Calculated properties

Y₂MnRu₂ (Immm) by r2SCAN → magnetization M 0.0 Bohr magnetons per atom
SrLaCuGaO₅ (Cm) by r2SCAN+U → avg. Bader charge (Sr) 1.61 e, avg. Bader charge (La) 2.16 e, avg. Bader charge (Cu) 1.14 e, avg. Bader charge (Ga) 1.86 e, avg. Bader charge (O) -1.35 e